formula & space group & system & method & remark & result \\
\hline
MgLa$_5$Sc$_2$ & I4mm & In-on-Mg substitution, 1 of 4 replaced & rev-vdW-DF2 & - & average DOS within approximately ±0.4 eV of the Fermi level 1.251 states/eV per atom \\
ScPt$_6$Al & P4/mmm & - & HSE06 & - & average DOS within approximately ±0.4 eV of the Fermi level 0.457 states/eV per atom \\
L12 Mg$_3$In & Pm$\bar{3}$m & - & MS2 & - & average DOS within approximately ±0.4 eV of the Fermi level 0.391 states/eV per atom \\
Sc$_3$TiN$_4$ & Cmmm & neutral native N interstitial, supercell size: 32 atoms & LDA & - & average DOS within approximately ±0.4 eV of the Fermi level 0.189 states/eV per atom \\
hcp Ag & P6$_3$/mmc & - & optB88-vdW & - & average DOS within approximately ±0.4 eV of the Fermi level 0.288 states/eV per atom \\
TaW$_5$Mo$_2$ & I4/mmm & neutral vacant Mo site, supercell size: 32 atoms & r2SCAN+SOC & - & average DOS within approximately ±0.4 eV of the Fermi level 0.454 states/eV per atom \\
HfPd$_{14}$Al & P4/mmm & neutral vacant Pd site (site 5 of 5), supercell size: 32 atoms & PBEsol & - & average DOS within approximately ±0.4 eV of the Fermi level 0.967 states/eV per atom \\
Ta3Ir5 & Cmmm & neutral Ir vacancy (site 1 of 3), 32-atom cell & HISS & - & average DOS within approximately ±0.4 eV of the Fermi level 0.357 states/eV per atom \\
Ti3Ta2NbRu6 & P-3m1 & - & PBEsol & - & average DOS within approximately ±0.4 eV of the Fermi level 1.093 states/eV per atom \\
La2FeZnO6 & R-3 & - & SOGGA11 & - & average DOS within approximately ±0.4 eV of the Fermi level 0.403 states/eV per atom; spin polarisation in the vicinity of the Fermi level -94.58 %; maximum spin magnetic moment on a single atom 1.730 μB \\
MgTi3Co4 & R-3m & Pd substituting for Co (next to 6 Co, 1 Mg and 7 Ti), 1 in 16 & r2SCAN+rVV10 & - & average DOS within approximately ±0.4 eV of the Fermi level 0.395 states/eV per atom; spin polarisation in the vicinity of the Fermi level 65.78 %; total magnetic moment per cell 9.068 μB; maximum spin magnetic moment on a single atom 1.279 μB \\
full-Heusler Co$_2$MnGa & - & Bi-on-Mn substitution, 1 of 8 replaced & r²SCAN & - & average DOS within approximately ±0.4 eV of the Fermi level 0.729 states/eV per atom; spin polarisation in the vicinity of the Fermi level 1.26 %; total magnetic moment per cell 34.45 μB; maximum spin magnetic moment on a single atom 3.206 μB \\
LaNi$_2$In & P6$_3$/mmc & - & optB88-vdW & - & average DOS within approximately ±0.4 eV of the Fermi level 0.736 states/eV per atom \\
TiPtSi & P63mc & Zn substituting for Pt, 1 in 12 & r²SCAN & - & average DOS within approximately ±0.4 eV of the Fermi level 0.404 states/eV per atom \\
Zr$_2$FePt$_9$ & P4/mmm & - & r²SCAN & not the ground state & average DOS within approximately ±0.4 eV of the Fermi level 0.480 states/eV per atom; spin polarisation in the vicinity of the Fermi level -25.38 %; maximum spin magnetic moment on a single atom 3.706 μB \\
Mg3PtAl3Ge2 & P-62m & Pb substituting for Ge, 1 in 6 & r²SCAN & - & average DOS within approximately ±0.4 eV of the Fermi level 0.203 states/eV per atom \\